Crystal	Symmetry	Theory	Remark	Mixing energy relative to CaZnO2 and CaZnS2 in the Pmmn structure [meV/atom]
Ca2Zn2S3O	Pmm2	DFT-PBEsol	doubtful: the cell and its end members may not have kept one structure	99.77